DFT results

## clean GaN(0001) with a 2×2 Ga-adatom reconstruction, neutral S atom on N's site, periodic surface cell, 1.05 nm²
RPBE//r²SCAN+rVV10 results
remark: r2SCAN+rVV10 missed its lab check; may include the trapping of the dopant's carrier; the polar slab has an unscreened field
E_seg (layer 6 → layer 2), negative if favorable: -1.23 eV
E_seg(6→4), negative = favourable: -0.39 eV

## bare AlN(0001) with a (2×2) Al adatom reconstruction, neutral Sb atom on N's site, slab area 1.00 nm² per cell
r²SCAN+rVV10 results
remark: this method missed its lab check; includes a rearrangement of the surface
segregation energy from the sixth atomic layer to the second atomic layer (negative if favourable): -8.15 eV
segregation energy from the sixth atomic layer to the fourth atomic layer (negative if favourable): -1.12 eV

## AlN(000-1) surface with hydrogen adatoms, neutral B atom on Al's site, H-covered to 0.75 monolayer, 1.00 nm² periodic surface cell
HSE06-D3(BJ)//r²SCAN+rVV10 results
remark: r2SCAN+rVV10 missed its lab check
E_seg (layer 6 → layer 2), negative if favorable: -0.98 eV
E_seg(6→4), negative = favourable: -0.09 eV